Calculated properties

PBEsol run on TiVO4 in Cmmm, +2.4% biaxial strain in the (100) plane, other dimensions held finished: mean nearest-neighbour (NN) spacing = 1.946 Å, distance from vanadium to the closest atom in its first coordination shell = 1.946 Å, maximum distance from V to its first-shell neighbors = 1.948 Å
PBEsol run on InGa2As2Sb in I-4m2, no. 119, +2.4% shear, axes [110] and [001] finished: mean nearest-neighbour (NN) spacing = 2.533 Å, distance from antimony to the closest atom in its first coordination shell = 2.613 Å, maximum distance from Sb to its first-shell neighbors = 2.630 Å
PBEsol run on SrH2 in Pnma, on the lattice of CaH2 finished: mean nearest-neighbour (NN) spacing = 2.284 Å, mean distance between the strontium site and the 9 closest atoms = 2.376 Å
PBE run on WSeTe, sheet finished: mean nearest-neighbour (NN) spacing = 2.631 Å, height difference Δz between the highest and lowest atoms = 3.773 Å, lattice parameter along the a axis = 3.357 Å, lattice parameter b = 6.271 Å, mean distance between the tungsten site and the 8 closest atoms = 2.714 Å
PBEsol run on Ir2CoAl3 in C2/m, no. 12, +2.4% strain along [010], no Poisson relaxation finished: mean nearest-neighbour (NN) spacing = 2.513 Å, distance from aluminum to the closest atom in its first coordination shell = 2.483 Å, maximum distance from Al to its first-shell neighbors = 3.106 Å
PBEsol run on Pt2CuAl5 in Pm, no. 6, at the lattice parameters of Ni2CuAl5 finished: mean nearest-neighbour (NN) spacing = 2.521 Å, mean distance between the platinum site and the 13 closest atoms = 2.721 Å
PBE run on NiAs2 in Pa-3, no. 205, at the lattice parameters of PtAs2 finished: mean nearest-neighbour (NN) spacing = 2.521 Å, mean distance between the nickel site and the 6 closest atoms = 2.521 Å
PBE run on Zn2As2O7 in C2/m, no. 12, +1.5% biaxial (100) strain at constant perpendicular cell length finished: mean nearest-neighbour (NN) spacing = 1.786 Å, distance from oxygen to the closest atom in its first coordination shell = 1.716 Å, maximum distance from O to its first-shell neighbors = 1.751 Å